C4H12I4N2 [P-1], at 6 GPa | DFT-HSE06 | distance from carbon to the furthest atom in its first coordination sphere 1.089 Å | volume change -28.05 %
C8H14O4 [P1], at 1 GPa | rVV10 | distance from carbon to the furthest atom in its first coordination sphere 1.539 Å | volume change -5.644 %
C2H6Br5SeTa [Cmc21], at 2 GPa | r2SCAN+D3(BJ) | distance from carbon to the furthest atom in its first coordination sphere 1.087 Å | volume change -11.52 %
C14H12N2S4 [P-1], at 8 GPa | rVV10 | distance from carbon to the furthest atom in its first coordination sphere 1.461 Å | volume change -20.27 %
C4N5Se3 [P-1], under biaxial strain of +2% in the (001) plane | r2SCAN+D3(BJ) | distance from carbon to the furthest atom in its first coordination sphere 1.463 Å | εzz (z normal to the (001) plane) -1.325 %
C30H12O4 [P-1], at 4 GPa | rVV10 | distance from carbon to the furthest atom in its first coordination sphere 1.452 Å | volume change -13.40 %
C7H10N2O2 [P-1], at 4 GPa | r2SCAN+D3(BJ) | distance from carbon to the furthest atom in its first coordination sphere 1.528 Å | volume change -15.19 %
C38H22 [P21/c], at 1 GPa | r2SCAN+D3(BJ) | distance from carbon to the furthest atom in its first coordination sphere 1.430 Å | volume change -6.945 %
C16H11IO [P1], at 2 GPa | r2SCAN+D3(BJ) | distance from carbon to the furthest atom in its first coordination sphere 1.497 Å | volume change -12.92 %
C28H22O2S4 [P21/c], at 3 GPa | r2SCAN+D3(BJ) | distance from carbon to the furthest atom in its first coordination sphere 1.434 Å | volume change -13.57 %
CF3I [Cmce], at 1 GPa | r2SCAN+D3(BJ) | distance from carbon to the furthest atom in its first coordination sphere 1.330 Å | volume change -9.718 %
C4H5N3O2 [P1], ε_[010] = -2%, uniaxial | HSE06+D3 | distance from carbon to the furthest atom in its first coordination sphere 1.411 Å | average Poisson strain 0.310 %